Simulation summary

* RhAl [P213, no. 198], (210) surface: r2SCAN meta-GGA surface energy σ 2.09 J/m^2
* hR24-WB3 [R-3m, no. 166], (10-14) surface: r2SCAN meta-GGA surface energy σ 3.40 J/m^2
* Ta3Re2C [P4132], (310) surface: r2SCAN meta-GGA surface energy σ 3.04 J/m^2
* Al3SbTe2 [P3m1, no. 156], (10-15) surface: r2SCAN+rVV10 (remark: perhaps lowered by a distortion) surface energy σ 0.58 J/m^2
* NaY2Al7C7 [R3m, no. 160], (01-12) surface: r2SCAN meta-GGA (remark: perhaps lowered by a distortion) surface energy σ 1.66 J/m^2
* Ag5Ta4O12 [F-43m, no. 216], (331) surface: r2SCAN meta-GGA (remark: perhaps lowered by a distortion) surface energy σ 0.68 J/m^2
* Ag2Ga [P-62m], (11-21) surface: r2SCAN meta-GGA surface energy σ 0.80 J/m^2
* RbAcSiO4 [Pnma, no. 62], (001) surface: r2SCAN meta-GGA surface energy σ 0.85 J/m^2
* Li10Mg3Zn7N10 [P-4m2, no. 115], (100) surface: r2SCAN meta-GGA surface energy σ 1.25 J/m^2
* Na15Sc7Ir8O30 [C2/m, no. 12], (110) surface: r2SCAN meta-GGA surface energy σ 1.35 J/m^2
* Ba3PbO5 [P4/ncc, no. 130], (101) surface: r2SCAN+rVV10 surface energy σ 0.71 J/m^2
* BeSiB2P4 [I-4, no. 82], (110) surface: r2SCAN meta-GGA (remark: may be polar) surface energy σ 1.52 J/m^2
* BaSrTi2O6 [Fm-3m, no. 225], (100) surface: r2SCAN meta-GGA surface energy σ 1.17 J/m^2
* La5Al3Ti3O18 [P-1, no. 2], (11-2) surface: r2SCAN meta-GGA surface energy σ 1.33 J/m^2
* FeRuAl4 [F222], (311) surface: r2SCAN meta-GGA surface energy σ 1.84 J/m^2
* Zn5O4F2 [Cm, no. 8], (010) surface: r2SCAN meta-GGA surface energy σ 0.86 J/m^2
* LaNb2O6 [C2/m, no. 12], (10-1) surface: r2SCAN meta-GGA (remark: perhaps lowered by a distortion) surface energy σ 0.71 J/m^2
* Ta5Ga2Sn [Fmmm, no. 69], (100) surface: r2SCAN meta-GGA surface energy σ 2.02 J/m^2
* Mg10Sb2Te7 [Imm2, no. 44], (332) surface: r2SCAN+rVV10 surface energy σ 0.51 J/m^2
* PdAu2O4 [Fddd, no. 70], (001) surface: r2SCAN meta-GGA surface energy σ 0.70 J/m^2
* ScAlO3 [R3c, no. 161], (11-20) surface: r2SCAN meta-GGA surface energy σ 1.73 J/m^2
* GaAl2N3 [Cc, no. 9], (010) surface: r2SCAN meta-GGA surface energy σ 2.22 J/m^2
* Ni5Pt3 [P4/mmm, no. 123], (111) surface: r2SCAN meta-GGA surface energy σ 2.01 J/m^2
* Fe6Ni16Si7 G-phase, (111) surface: r2SCAN meta-GGA surface energy σ 1.99 J/m^2